* GaCu$_2$AgS$_4$ in No. 31, Zn-on-Ga substitution, sublattice concentration 1/4: hybrid DFT (HSE06) average DOS within approximately ±0.4 eV of the Fermi level 0.499 states/eV per atom
* GaNiTi$_4$N$_2$ in No. 187, Cd-on-Ga substitution, sublattice concentration 1/4: DFT (r2SCAN) average DOS within approximately ±0.4 eV of the Fermi level 0.634 states/eV per atom